Calculated properties

r2SCAN+rVV10 predicts that one Cs atom on free-standing monolayer 1H-MoS2 with a vacancy of one Mo and all its six S neighbours (where it lands) (remark: this method missed its lab check) has a perpendicular distance from the mid-plane of the sheet of 3.00 angstrom.
r2SCAN meta-GGA gives interstitial H diffusion in 4H-SiC (path: the lowest for long-range travel within one plane, charge +1) (remark: not checked against measurements) an activation energy for migration of 0.56 eV.
RPBE ΔSCF on r2SCAN+rVV10 geometries predicts that an N atom (bonded to N, and to Ni of the surface) of intact adsorbed N2 on bare, unpassivated NiSi(010) (space group No. 62, Pnma setting, b shortest) (adsorbed at an areal density of 0.89/nm²) (remark: not checked against measurements; the thin slab distorts; the surface is metastable, as it has a lower form) has a N 1s core-level shift vs. N-bonded N in gaseous N2 (adsorbate-free surface work function added to the binding energy) of -4.69 eV.
PBE0-D3(BJ)//ωB97X-D3(BJ) predicts that the gas-phase ligand-exchange reaction WOF4 + Zn(C2H5)2 → WO(C2H5)F3 + Zn(C2H5)F (remark: not checked against measurements) has a heat of reaction ΔH at 298 K of 8.6 kJ mol⁻¹.
harmonic transition-state theory on rev-vdW-DF2 predicts that the reaction Mo((CH3)3CN)2(N(CH3)2)* → Mo((CH3)3CN)2* + N(CH3)2* on Mo(321) (remark: this method missed its lab check on barriers) has a log10 of the forward rate constant in s⁻¹ at 200 °C of 7.6, a log10 of the forward rate constant in s⁻¹ at 300 °C of 8.7, a log10 of the forward rate constant in s⁻¹ at 400 °C of 9.4 and a log10 of the reverse rate constant in s⁻¹ at 300 °C, per site at unit coverages of -2.4.
optB88-vdW//r2SCAN+rVV10 predicts that the reaction C5H15N2OSi* + H* → C5H16N2OSi at a full inhibitor layer of tris(dimethylamino)(methyl)silane (bound by SiMe(NMe2)3 + H* → SiC5H15N2* + C2H7N; 0.7 per nm²) on methylated a-SiO2 (SiOCH model) with 2.8 Si-CH3 and 1.4 OH per nm² (1.45 nm² supercell) (remark: r2SCAN+rVV10 missed its lab check on layers' densities and losses; a higher saddle may lie on the way; from a constrained structure, not a true saddle; one patch of a glass that a learned potential made; the saddle may be that of another motion; the slab may have a lower form) has an activation energy E_a of 5.79 eV.
RPBE//rev-vdW-DF2 gives decomposition of adsorbed W(OH)Cl4 to adsorbed WCl4 and adsorbed OH on the W(110) surface a transition-state energy relative to the adsorbed reactant of 0.15 eV.
transition-state theory on r2SCAN+rVV10 predicts that tricarbonyl(trimethylenemethane)ruthenium adsorbed on a full inhibitor layer of trichloro(propyl)silane (bound by Si(nPr)Cl3 → SiC3H7Cl2* + Cl*; 1.7 per nm²), less one molecule per cell, on bare (100) face of TiN (1.78 nm² supercell) (remark: not checked against measurements; its electronic state is in doubt; with estimated vibrations) has an Arrhenius desorption activation energy of the intact molecule at 250 °C of 1.29 eV, a log10(A_des / s⁻¹) for molecular desorption at 250 °C of 19.3, a base-10 logarithm of the rate constant for desorption of the intact molecule in s⁻¹ at 150 °C of 4.0, a base-10 logarithm of the rate constant for desorption of the intact molecule in s⁻¹ at 250 °C of 6.9 and a base-10 logarithm of the rate constant for desorption of the intact molecule in s⁻¹ at 350 °C of 8.9.